DFT results

crystal & theory & remark & log10 k_f(200 °C) in s⁻¹ & log10 k_f(300 °C) in s⁻¹ & log10 k_f(400 °C) in s⁻¹ & log10 k_b (s⁻¹ per site, unit coverages) at 300 °C \\
\hline
*Ru(C₂H₅)F₄ → *Ru(C₂H₄)F₄ + *H over Ru(0001) & harmonic transition-state theory on r2SCAN+rVV10//rev-vdW-DF2 & the same calculation in rev-vdW-DF2 missed its lab check on barriers & 6.0 & 7.1 & 7.9 & 3.1 \\
dissociation of adsorbed BF into adsorbed B and F on Mo(110) & harmonic transition-state theory on rev-vdW-DF2 & this method missed its lab check on barriers & -2.7 & 0.0 & 1.8 & 3.5 \\